DFT results

an Cu atom inserted into amorphous WO₃ (q = +1, midgap Fermi level, mean over the most stable site in each supercell) was studied in r²SCAN+rVV10 on r²SCAN geometries (remark: not checked against measurements; a learned potential made the glass; the glass settled further in some cells), where its heat of solution relative to bulk Cu equals -1.11 eV and its solution energy relative to a free Cu atom equals -5.24 eV. Within BEEF-vdW on rev-vdW-DF2 geometries, an ordered monolayer of the thiol C18H38S (R-SH → RS* + H*, R = octadecyl, H* on a surface anion) on bare (001) surface of the monoclinic polymorph of HfO₂ (1-molecule cell, 3.79 molecules/nm²) (remark: not checked against measurements) is found to have a ΔE_rxn per molecule (vs uncoated surface + gas, negative if favourable) of -2.10 eV. Within HSE06 on r²SCAN+rVV10 geometries, Ca-substituted polar orthorhombic HfO₂ with Ca on 3.12% of cation sites and 1.56% of the O sites vacant to compensate it (epitaxial constraint: polar phase (111), biaxial strain -2%, orientation of lowest energy for this phase, 1 SQS, Hf₃₁CaO₆₃) (remark: not checked against measurements) is found to have an energy referenced to the polar Pca21 film of 0.0 meV per formula unit. Within r²SCAN, an In atom (bonded to 5 O; 3.78 Å from the defect) at an O vacancy (charge 0; the missing O was bonded to 2 In and 2 Zn; nearest metals Zn at 1.6 Å, In at 1.7 Å, In at 2.4 Å, Zn at 2.4 Å and Zn at 3.7 Å) in non-crystalline In–Ga–Zn oxide with [In]:[Ga]:[Zn] = 2:1:3 (remark: such values missed their lab check, which had only other elements; a learned potential made the glass) is found to have a nuclear quadrupole interaction constant C_Q(¹¹⁵In) of -267 MHz and an asymmetry parameter η of the electric field gradient tensor of 0.41. 2H-stacked WS₂ (P63/mmc) in which niobium substitutes for 3.12% of the tungsten atoms (impurity density 5.7×10²⁰ cm⁻³) (ordered uncharged dopants in a bulk layered crystal, r2SCAN+rVV10-optimized lattice of the undoped material, spin-orbit effects ignored) was studied in HSE06 on r²SCAN+rVV10 geometries (remark: not checked against measurements), where its ΔEV on doping (host-core aligned) equals 0.116 eV, its unfolded spectral weight of the valence band maximum equals 97 %, its Nb character of the VBM equals 3.2 %, its CBM energy of the doped crystal relative to the pristine CBM, after alignment at the host cores equals 0.029 eV, its Bloch spectral weight of the CB edge equals 98 % and its proportion of the CBM wavefunction residing on Nb equals 0.8 %. Within r²SCAN+rVV10, the reaction Hf(OiPr)4 → C12H27HfO4* + H* (by C-H scission, on the surface's metal atoms; Hf(OiPr)4 = tetraisopropoxohafnium) on pristine TiN(100) (simulation cell cross-section 1.78 nm²) (remark: this method missed its lab check on barriers) is found to have a ΔE‡ (from the adsorbed state) of 1.83 eV and a transition-state energy referenced to the reactants at infinite separation of -2.27 eV. Within HISS, vacant O site near the boundary between non-crystalline Al₂O₃ and non-crystalline InGaZn₄O₇ (d = 3.0 Å from interface 2 into a-Al₂O₃, local coordination 3 × Al, EF = EV (a-InGaZn₄O₇), μ ref. O₂ molecule) (remark: one site in one model; not checked against measurements) is found to have a formation energy for a defect charge of +1 of 3.77 eV and a formation energy for a defect charge of 0 of 6.98 eV. Within r²SCAN, an O atom (bonded to 2 In, 1 Ga and 1 Zn; 2.68 Å from the defect) at an O vacancy (charge 0; the missing O was bonded to 1 In, 1 Ga and 2 Zn; nearest metals Zn at 2.1 Å, Ga at 2.2 Å, In at 2.3 Å, Zn at 2.4 Å and Zn at 3.0 Å) in InGaZnO₄ (amorphous, low density, 4.75 g/cm³) (remark: such values missed their lab check; a learned potential made the glass) is found to have a C_Q (e²qQ/h) of ¹⁷O of 3.58 MHz and an asymmetry parameter η of the electric field gradient tensor of 0.88.